Simulation summary

formula, symmetry, case, functional, result
In5GaSb6, P3m1, -, PET-OMAD-S (machine-learned potential), heat of formation -0.07 eV per atom
rhombohedral Na2InBiCl6, "R3, No. 146", lattice parameters set to Na2InBiBr6 values, LDA (VWN), calculated bandgap 2.92 eV